Computed values

| formula | space group | case | theory | theoretical minimum vertical band gap [eV] |
|---|---|---|---|---|
| CsSnSbBr6 | P312 | - | HSE06 hybrid DFT | 3.280 |
| ScIn2N3 | P-3m1 | ε_biax = -2.25% in the (0001) plane, all other strains zero | WC | 1.250 |